Calculations on Ge1 Sn1 Te2 in P4/mmm ([001]–[110] shear strain: +4.5%) with WC yield a reflectivity at 589 nm of 75.81 %, a refractive index at 589 nm of 3.275, an optical constant k at λ = 589 nm of 5.989, a refractive index at 193 nm of 1.482 and an optical constant k at λ = 193 nm of 2.114.